DFT results

The initial uptake of bis(acetylacetonato)dicarbonylruthenium with no inhibitor on bare Mo(110) surface relative to amorphous SiO$_2$ with 4.1 OH nm⁻² (partial pressure of the precursor: 10 Pa) was studied in transition-state theory on optB88-vdW//r²SCAN+rVV10 (no better than guessing on published processes) (remark: r2SCAN+rVV10 missed its lab check on sticking probabilities; first steps on ideal surfaces, not a film's selectivity; one patch of a glass that a learned potential made; the limits are for a further step that takes 1 s or no time; the slab has a lower form; this approach missed its lab check on selectivity; uptake on Mo(110) may be too high; uptake on SiO2 is rough), where its log10 uptake-rate ratio, Mo(110) over SiO$_2$, at 150 °C (lower bound) equals 0.0 and its upper bound on log10 of the uptake-rate ratio, Mo(110) to SiO$_2$, at 150 °C equals 7.6.